According to r²SCAN+rVV10, PbBr2 (Cmce) (+2% biaxial strain in the (001) plane) has a d_max from Br to its first coordination shell of 3.059 Å and a (001) out-of-plane strain of -2.325 %.

At the PBEsol level, yttrium thallium bromide (YTlBr4) (Cmmm) (+0.75% [001] uniaxial strain) shows a d_max from Br to its first coordination shell of 2.830 Å and a mean strain normal to the load axis of -0.242 %.

According to PBEsol, VAsBr (Cmmm) (at 3 GPa) has a d_max from Br to its first coordination shell of 2.550 Å and a relative volume variation of -3.987 %.

According to rev-vdW-DF2, tin(II) bromide (SnBr2) (Pnma) (-3.6% biaxial strain parallel to (001)) has a d_max from Br to its first coordination shell of 2.932 Å and a (001) out-of-plane strain of 5.269 %.

According to rev-vdW-DF2, MnTiO2Br2 (Pmm2) (-1% uniaxial strain along [100]) has a d_max from Br to its first coordination shell of 2.595 Å and a mean strain normal to the load axis of 0.265 %.

At the PBE+D3(BJ) level, Br2Cl3F3 (Cm) (+1.5% biaxial strain parallel to (001)) shows a d_max from Br to its first coordination shell of 2.575 Å and a (001) out-of-plane strain of -1.036 %.